Relaxed structures from a DFT study of W on Si's site near the interface of Si4O5N2 on Si(001)

They can include metastable forms and reference structures, such as a clean host or a free molecule. Learned potentials proposed many of the starting structures, and made any amorphous part.

A periodic cell (H12N44O108Si307W, charge -2, net moment 2 μB), relaxed in HSE06:
472
Lattice="11.5491 11.5491 0 -11.5491 11.5491 0 -0.5436 -0.5228 28.8671" pbc="T T T"
O -11.022 11.333 0.149
O -0.863 4.443 0.156
O -0.637 7.357 0.185
O -0.667 18.928 0.18
O -8.199 11.311 0.367
O 3.317 11.306 0.367
O 0.396 11.366 0.354
Si 1.996 3.674 0.507
Si -1.247 11.43 0.548
O 5.103 6.044 0.601
Si -2.274 15.394 0.588
O 5.132 17.598 0.644
Si -6.991 7.56 0.703
Si 4.545 7.56 0.677
Si 4.966 11.245 0.65
Si -6.57 11.258 0.657
Si 2.237 15.14 0.684
Si -2.242 3.887 0.791
Si -6.503 14.853 0.789
Si 5.251 14.87 0.855
Si -2.071 7.464 1.028
Si 2.248 7.598 1.06
Si -9.683 11.387 1.099
Si -2.105 19.113 1.059
Si 2.256 19.173 1.068
Si 1.857 11.358 1.157
Si 9.583 13.287 1.81
Si -1.992 13.352 1.84
O -6.001 8.087 1.884
O 5.538 8.072 1.858
Si -2.007 9.589 1.996
Si 9.436 9.722 1.98
Si -6.147 16.785 2.035
Si 1.798 1.909 2.149
Si 1.765 5.535 2.06
Si -6.092 13.049 2.128
Si 5.499 13.017 2.14
Si 5.457 16.817 2.09
Si 1.791 17.096 2.059
Si 1.855 13.394 2.248
Si -2.185 17.109 2.196
Si -6.026 9.675 2.333
Si 5.554 9.653 2.336
Si -2.256 5.602 2.356
Si 1.807 9.434 2.417
Si 1.741 21.022 2.397
Si 7.602 13.202 3.26
Si -3.989 13.287 3.267
Si -0.194 1.836 3.405
Si -3.945 9.657 3.428
Si -0.189 13.418 3.424
Si -4.184 17.14 3.4
Si -0.175 17.119 3.433
Si -4.221 5.647 3.522
Si -0.176 5.58 3.461
Si 3.609 5.587 3.531
Si -0.222 9.46 3.546
Si 7.618 9.555 3.468
Si 3.629 17.123 3.545
Si -0.32 20.99 3.497
Si -7.911 13.295 3.591
Si 3.711 13.278 3.642
Si -7.913 9.581 3.74
Si 3.686 9.564 3.761
Si -4.066 15.205 4.736
Si 7.494 15.166 4.733
Si -0.209 7.505 4.848
Si -4.089 7.643 4.779
Si 7.441 7.559 4.758
Si 7.559 11.433 4.838
Si 11.349 11.425 4.776
Si -3.991 11.503 4.829
Si -0.194 11.458 4.797
Si -0.203 19.061 4.818
Si -0.186 3.69 4.852
Si 3.679 3.69 4.908
Si 3.684 7.519 4.909
Si 3.696 15.235 4.934
Si -0.18 15.263 4.864
Si 3.674 19.085 4.896
Si -7.941 11.475 5.036
Si 3.64 11.451 5.064
Si -2.159 19.067 6.137
Si -2.142 3.692 6.165
Si 1.729 3.68 6.233
Si -2.157 7.542 6.167
Si 1.721 7.541 6.211
Si 5.608 7.528 6.235
Si -5.948 7.582 6.227
Si -5.926 11.439 6.215
Si 5.649 11.421 6.243
Si 9.466 11.44 6.191
Si -2.088 11.456 6.196
Si -5.926 15.22 6.213
Si 1.737 15.234 6.245
Si 5.646 15.21 6.224
Si -2.147 15.253 6.164
Si 1.713 19.078 6.202
Si -9.906 11.432 6.252
Si 1.662 11.44 6.261
Si -2.14 5.622 7.546
Si -2.118 9.493 7.521
Si 1.702 9.483 7.549
Si 9.432 9.473 7.505
Si -2.137 17.177 7.548
Si 1.697 21.026 7.539
Si 1.708 1.778 7.611
Si 1.732 5.622 7.584
Si -5.961 9.509 7.572
Si 5.605 9.475 7.569
Si -5.942 13.32 7.594
Si -2.107 13.349 7.576
Si 1.714 13.332 7.62
Si 5.612 13.311 7.609
Si 9.442 13.335 7.573
Si -5.933 17.153 7.581
Si 1.741 17.175 7.59
Si 5.638 17.173 7.556
Si -4.025 5.63 8.95
Si -0.206 5.629 8.929
Si 3.673 5.619 8.936
Si -7.923 9.504 8.885
Si -4.027 9.502 8.913
Si -0.202 9.495 8.909
Si 3.64 9.496 8.883
Si 7.534 9.489 8.912
Si -7.887 13.302 8.921
Si -4.028 13.31 8.941
Si 3.668 13.301 8.93
Si 7.529 13.306 8.948
Si -0.203 17.177 8.93
Si 3.693 17.175 8.923
Si -0.205 21.034 8.9
Si -0.198 1.779 8.959
Si -0.196 13.33 8.961
Si -4.027 17.173 8.95
Si -0.184 -0.163 10.309
Si -4.034 3.681 10.275
Si -0.182 3.694 10.296
Si -7.894 7.595 10.253
Si -4.025 7.587 10.275
Si -0.182 7.59 10.269
Si 3.648 7.593 10.259
Si 7.523 7.58 10.277
Si -7.904 11.387 10.292
Si -4.034 11.396 10.324
Si -0.182 11.393 10.317
Si 3.653 11.381 10.293
Si 7.519 11.387 10.322
Si -7.881 15.217 10.272
Si -4.035 15.229 10.276
Si -0.179 15.245 10.297
Si 3.679 15.223 10.268
Si -0.18 19.137 10.268
Si -2.118 3.646 11.614
Si 1.758 3.655 11.642
Si -2.094 7.611 11.622
Si -5.971 7.662 11.604
Si 5.575 7.66 11.604
Si -5.958 15.232 11.624
Si -2.118 15.19 11.614
Si 1.766 15.206 11.637
Si 5.596 15.23 11.627
Si 1.741 19.106 11.648
Si -2.093 19.154 11.622
Si 1.736 7.561 11.655
Si -9.799 11.381 11.688
Si -5.992 11.392 11.662
Si -2.1 11.397 11.683
Si 1.757 11.379 11.69
Si 5.563 11.388 11.664
Si 9.45 11.394 11.682
Si -2.069 5.618 12.833
Si -6.01 5.693 12.835
Si 5.534 5.694 12.836
Si -2.071 17.162 12.832
Si 1.751 5.589 12.96
Si -5.987 13.31 13.013
Si 5.565 13.307 13.015
Si 1.754 17.137 12.956
Si -2.11 1.763 13.051
Si 1.737 1.755 13.062
Si -9.75 9.458 13.071
Si -5.935 9.524 13.106
Si -2.105 9.495 13.072
Si 1.796 9.462 13.081
Si 5.612 9.521 13.109
Si 9.443 9.491 13.07
Si -2.108 13.311 13.054
Si 1.745 13.304 13.059
Si -4.034 5.777 14.028
Si -4.037 17.323 14.024
Si -0.216 5.443 14.244
Si -0.215 16.983 14.236
Si 3.695 5.673 14.298
Si 3.699 17.217 14.293
Si -0.192 1.711 14.437
Si -0.157 9.421 14.399
Si -4.07 13.275 14.376
Si -0.185 13.255 14.435
Si 7.481 13.277 14.377
Si -7.877 13.364 14.426
Si 3.675 13.358 14.43
Si -0.155 20.961 14.388
Si -7.839 9.454 14.515
Si 3.71 9.456 14.523
Si -3.995 9.625 14.511
Si 7.553 9.621 14.51
Si -4.215 3.866 15.277
Si -4.221 15.412 15.273
Si -0.123 7.364 15.528
Si -0.124 18.903 15.517
Si -4.014 7.543 15.577
Si -4.016 19.086 15.576
Si 3.607 3.81 15.734
Si 3.612 15.355 15.731
Si -0.269 3.619 15.826
Si -11.737 11.308 15.792
Si -0.186 11.315 15.809
Si -7.812 11.448 15.797
Si 3.732 11.447 15.811
Si -0.266 15.161 15.821
Si -7.801 7.463 15.853
Si 3.744 7.466 15.865
Si 7.617 11.535 16.048
Si -3.928 11.538 16.051
Si -2.482 3.868 16.745
Si -2.483 15.404 16.735
Si -2.061 7.082 16.771
Si -5.929 15.992 16.783
Si 5.622 15.995 16.782
Si -2.062 18.613 16.762
Si -5.758 6.796 16.94
Si 5.791 6.791 16.943
Si 1.695 6.877 16.918
Si 1.701 18.403 16.893
Si 1.7 4.374 17.05
Si 1.747 11.737 17.018
Si -9.801 11.752 16.986
H 1.725 13.236 17.009
H -9.826 13.251 16.966
Si 1.705 15.908 17.046
Si -5.973 11.509 17.299
Si 5.574 11.51 17.308
N -2.255 5.432 17.418
N -2.256 16.964 17.412
Si -1.869 11.518 17.477
Si 9.677 11.495 17.457
O -3.256 14.296 17.75
O -3.25 2.755 17.759
O 1.399 7.838 18.224
O -6.185 10.114 18.197
O 5.359 10.117 18.207
O 1.407 19.353 18.203
O -5.509 15.493 18.326
O 6.038 15.495 18.325
N -1.785 7.644 18.405
O 9.454 10.214 18.425
N -5.906 12.894 18.41
N 5.645 12.894 18.42
N -1.788 19.172 18.394
O -1.303 1.079 18.526
O 1.984 3.712 18.532
O -5.248 6.98 18.494
O 6.305 6.966 18.497
O -2.078 10.24 18.453
O -1.306 12.669 18.538
O 1.986 15.254 18.535
Si -4.651 14.14 18.586
Si 6.898 14.145 18.589
Si -1.848 17.553 18.945
Si -1.848 6.022 18.951
Si -9.698 11.5 19.314
Si -2.159 8.946 19.419
Si 1.849 11.5 19.356
Si -2.164 20.477 19.399
O -0.419 5.466 19.468
O -8.118 8.662 19.549
Si -7.117 9.943 19.539
O -0.418 16.999 19.464
O 3.425 8.672 19.568
Si 4.433 9.946 19.555
N -7.987 11.445 19.589
N 3.564 11.45 19.611
Si 1.82 8.372 19.684
Si 1.825 19.911 19.65
Si -7.012 12.871 19.774
Si 4.544 12.872 19.791
N 1.052 1.485 19.915
Si -4.405 7.075 19.881
N 1.05 13.04 19.944
Si -4.401 18.611 19.884
Si -0.669 1.296 20.024
Si 1.92 3.041 20.011
N -3.745 8.677 20.015
N 7.804 8.666 20.009
N -10.358 9.98 19.96
N 1.197 9.991 20.044
Si -0.676 12.871 20.041
Si 1.93 14.591 20.019
N -3.059 5.947 20.127
O -4.14 13.853 20.084
O 7.401 13.861 20.089
N -3.053 17.479 20.129
N -8.069 14.07 20.552
N 3.488 14.073 20.566
O 1.367 7.105 20.674
O -1.163 9.034 20.748
O 1.361 18.655 20.658
O -1.157 20.564 20.713
O -1.412 2.475 20.849
Si 0.446 5.712 20.826
O -6.135 9.714 20.8
O 5.423 9.713 20.807
O -3.99 11.247 20.826
O 7.563 11.248 20.814
Si 0.449 17.255 20.817
H 6.145 6.835 20.926
H -5.412 6.85 20.921
O -0.929 11.537 20.902
O 10.665 11.524 20.923
O -1.394 14.033 20.921
O 1.317 4.295 20.95
O 1.336 15.851 20.954
Si -4.535 9.745 21.078
Si 7.026 9.743 21.072
Si -0.057 21.705 21.131
Si -0.084 10.195 21.179
Si -4.503 12.738 21.224
Si 7.055 12.739 21.227
N -6.183 12.711 21.316
N 5.374 12.715 21.334
Si -2.528 5.67 21.738
Si -2.523 17.202 21.74
N -0.796 5.905 22.035
N -0.784 17.407 22.04
H -8.65 12.065 22.057
H 2.914 12.074 22.088
Si -7.67 13.153 22.054
Si 3.89 13.165 22.074
Si -2.282 2.683 22.227
O -2.907 4.165 22.18
O -2.914 15.709 22.217
Si -2.298 14.224 22.28
O -3.567 13.219 22.447
O 8.004 13.222 22.436
O -3.467 6.707 22.551
O -4.249 9.267 22.607
O 7.329 9.268 22.598
O -10.875 10.223 22.578
O -3.449 18.251 22.551
O 0.566 10.393 22.661
Si -4.325 7.819 23.337
Si 7.237 7.82 23.327
O -5.91 7.431 23.394
O 5.649 7.45 23.367
O -1.329 2.484 23.493
O -7.576 13.568 23.622
O 3.973 13.605 23.639
O -1.406 14.006 23.598
Si -0.589 6.198 23.734
Si -0.584 17.698 23.739
H 1.265 16.265 23.792
H 1.077 4.622 23.86
O -0.728 19.286 24.041
O -0.746 7.777 24.099
Si -10.486 10.813 24.069
Si 1.017 10.916 24.163
O 0.028 0.444 24.342
N 0.852 5.498 24.313
O 3.252 8.133 24.325
O -9.009 11.46 24.338
H -4.442 4.38 24.384
O -1.922 5.566 24.429
O -8.308 8.069 24.371
O 2.515 11.534 24.373
H -4.469 15.938 24.371
N 0.85 16.99 24.359
O -1.914 17.1 24.468
O 0.048 12.122 24.606
Si -6.825 7.51 24.727
Si 4.721 7.539 24.695
Si -0.947 1.63 24.814
N -3.714 7.766 24.934
Si -7.954 12.574 24.899
Si 3.604 12.617 24.926
N -3.715 19.307 24.926
Si -1.055 13.233 24.973
N 0.893 9.514 25.122
N 0.9 21.013 25.1
N -4.415 4.973 25.199
N -4.434 16.517 25.196
Si -3.144 6.11 25.342
O 9.785 9.9 25.309
Si -3.166 17.654 25.347
Si -0.638 20.302 25.307
O -6.916 6.029 25.412
O 4.625 6.058 25.375
Si -0.625 8.778 25.379
O -6.632 11.803 25.427
O 4.925 11.84 25.437
Si 2.219 8.532 25.534
O -1.747 9.937 25.47
O 9.288 12.477 25.471
Si -9.344 8.488 25.569
O -2.318 12.485 25.652
O -0.185 2.639 25.793
N 5.384 8.641 25.833
N -6.163 8.625 25.855
Si 1.337 5.582 25.981
Si 7.066 8.855 26.04
N 7.284 10.579 25.987
O -0.505 14.338 26.004
Si 1.341 17.095 26.018
Si -4.482 8.848 26.059
N -4.268 10.572 26.052
Si 8.934 11.033 26.126
O -8.501 13.512 26.089
O 3.074 13.551 26.132
Si -5.778 5.16 26.209
O 1.838 7.11 26.187
Si -5.813 16.719 26.19
O 1.814 18.621 26.248
O 2.499 4.498 26.302
Si -2.638 11.028 26.288
O 2.494 16.039 26.448
O 2.976 9.414 26.643
O -8.584 9.372 26.673
Si -5.623 11.477 26.675
Si 5.951 11.482 26.668
O -0.667 19.464 26.68
O -0.65 7.949 26.751
N -6.466 15.248 26.796
N 5.153 15.239 26.842
N 0.052 5.3 27.049
N -2.645 6.181 26.956
Si -8.172 14.865 26.967
Si 3.451 14.864 27.047
N -2.685 17.732 26.969
N -0.015 16.82 27.054
Si -7.093 9.106 27.207
Si 4.459 9.121 27.187
O -5.105 12.867 27.32
O 6.495 12.86 27.321
Si -0.406 15.174 27.384
O -5.252 17.598 27.442
O -5.219 6.046 27.457
Si -1.047 6.521 27.456
O 7.444 8.402 27.548
Si -1.104 18.102 27.458
W -0.285 3.332 27.59
O -4.073 8.395 27.565
O 9.296 10.953 27.695
N -6.438 10.54 27.904
N 5.111 10.553 27.894
O -2.32 11.02 27.879
Si -3.882 6.814 27.965
Si -5.534 14.316 27.956
Si 6.182 14.329 27.968
Si -3.926 18.378 27.982
O -0.897 1.548 28.111
O 4.346 7.924 28.248
O -7.176 7.906 28.267
O 0.726 14.434 28.257
O -1.714 15.084 28.291
O -3.937 3.39 28.447
H 1.202 7.326 28.566
O -4.186 14.969 28.564
H 1.214 18.834 28.563
N -8.484 14.567 28.657
Si 10.189 11.736 28.798
N 3.236 14.548 28.755
